Computed values

NaSbBrF3 (R32) by DFT (r2SCAN) → magnetic moment per atom 0.00 μB/atom
Mn5GaN2 (Cmcm) by DFT (r2SCAN) → density 6.53 g/cm3, E_hull (compound itself excluded from the hull) 18 meV per atom, E_coh 4.00 eV per atom, density of states at the Fermi energy 0.32 per eV per atom